Q: What does DFT-r2SCAN give for BiLu2AsO8 in C2 (on the lattice of Lu2BiSbO8)?
A: The calculated energy gap is 1.68 eV.

Task: estimate the DFT-HSE06 result for Sn2Cd2LaBa in P-3m1.
Answer: calculated energy gap 0.00 eV

Task: estimate the r²SCAN+D3(BJ) result for ordered Cd0.25Zn0.5Hg0.25Se0.25Te0.75 in Cm (+2% biaxial strain in the (001) plane, other dimensions held).
Answer: calculated energy gap 0.69 eV

Q: What does DFT-HSE06 give for Mg3Pb4S7 in R-3m (+2.25% uniaxial strain along [0001], other dimensions held)?
A: The calculated energy gap is 0.38 eV.

Q: What does DFT-PBEsol give for PbAlO3 in P-31m (-1% uniaxial strain along [11-20])?
A: The calculated energy gap is 0.23 eV.

Task: estimate the PBE0 result for CsLiMgO2 in C2/m.
Answer: calculated energy gap 5.79 eV

Task: estimate the rSCAN result for IrB in P63/mmc.
Answer: calculated energy gap 0.00 eV

Q: What does DFT-PBEsol give for L10 MnIr in P4/mmm (+5.4% shear strain between [110] and [001])?
A: The calculated energy gap is 0.00 eV.